Simulation summary

detailed balance with unit sticking on rev-vdW-DF2 run on CH3CHCHCCH/Mo(321) (remark: this method missed its lab check on binding energies) finished: log10 of the desorption rate constant in s⁻¹ (200 °C) = -29.7, log10 of the desorption rate constant in s⁻¹ (300 °C) = -21.0, log10 of the desorption rate constant in s⁻¹ (400 °C) = -15.0